Simulation summary

AuCd5 in #189 by DFT-PBEsol => V/N 19.5 Å³ per atom
HfNb2Si2C5 in R3m by r2SCAN+SOC => ΔHf -0.06 eV atom⁻¹